DFT results

wolframite-type MgWO4, temperature: 300, grain: 20, mass of: Mg, mass: 114.8 by Boltzmann equation in r2SCAN, with Mg's mass set to 114.8 => mean lattice thermal conductivity in grains of 20 nm at 300 K by the Boltzmann equation in r2SCAN, with one element's mass changed 3.41 W/(m K)
KDyTe2 in R-3m, temperature: 300, grain: 20, mass of: K, mass: 133.0 by Boltzmann equation in r2SCAN, with K's mass set to 133 => mean lattice thermal conductivity in grains of 20 nm at 300 K by the Boltzmann equation in r2SCAN, with one element's mass changed 1.12 W/(m K)
Mg3ZnS4 in Pmn21, temperature: 300, grain: 20, mass of: S, mass: 21.4 by Boltzmann equation in r2SCAN, with S's mass set to 21.4 => mean lattice thermal conductivity in grains of 20 nm at 300 K by the Boltzmann equation in r2SCAN, with one element's mass changed 3.57 W/(m K)